Calculated properties

compound  system  functional  remark  result
pristine Ru(0001)  reaction [C6H5N]H* + Ta(NtBu)(NMe2)3 → [C6H5N]Ta(NtBu)(NMe2)2* + HNMe2 (Ta(NtBu)(NMe2)3 = (tert-butylimido)tris(dimethylamido)tantalum) at a full inhibitor layer of aniline (bound by aniline → C6H6N* + ½ H2; 1.9 per nm²), surface cell area 1.57 nm²  rev-vdW-DF2//r2SCAN+rVV10  not checked against measurements  apparent barrier (transition state vs. separated reactants) -0.11 eV; barrier height measured from the adsorbed state 0.83 eV; ΔE_rxn (separated reactants → adsorbed products) -0.86 eV; E(separated products) − E(separated reactants) -0.72 eV
bare W(110)  reaction HfCp2Me2 → Hf(C5H5)2Me* + Me* (HfCp2Me2 = bis(cyclopentadienyl)dimethylhafnium) at a full inhibitor layer of 3-hexyne (bound by hexyne → C6H9* + ½ H2; 3.4 per nm²), 1.48 nm² cell  r2SCAN+rVV10  not checked against measurements  apparent barrier (transition state vs. separated reactants) 2.57 eV; barrier height measured from the adsorbed state 3.20 eV; inhibitor-induced shift in transition-state energy (inhibited minus uninhibited surface, each at its best site) 4.97 eV
amorphous Si3N4 surface with 4.3 NH2 nm⁻² and 4.3 NH nm⁻²  reaction RuO4 → RuO4* (in which the surface's Si-N bond parts) at a full inhibitor layer of butylamine (bound by BuNH2 → C4H11N*; 1.7 per nm²), less one molecule per cell,, surface cell area 1.16 nm²  rev-vdW-DF2//r2SCAN+rVV10  not checked against measurements; a lower path may exist; from a constrained structure, not a true saddle; its edge-sharing tetrahedra may be unusually reactive; one patch of a glass that a learned potential made; the slab has a lower form  apparent barrier (transition state vs. separated reactants) 1.64 eV; inhibitor-induced shift in transition-state energy (inhibited minus uninhibited surface, each at its best site) 1.31 eV
OH-terminated amorphous SiO2 (4.1 OH nm⁻²)  reaction [C8H17O3P]H* + RuO4 → [C8H17O3P]ORuO2(OH)* at a full inhibitor layer of octylphosphonic acid (bound by OctPO3H2 + OH* → PC8H18O3* + H2O; 4.1 per nm²), less one molecule per cell,, surface cell area 1.45 nm²  HSE06-D3(BJ)//r2SCAN+rVV10  not checked against measurements; an unconfirmed saddle; one patch of a glass that a learned potential made; the reference layer relaxed to a lower form; the slab has a lower form  apparent barrier (transition state vs. separated reactants) 0.71 eV; barrier height measured from the adsorbed state 1.28 eV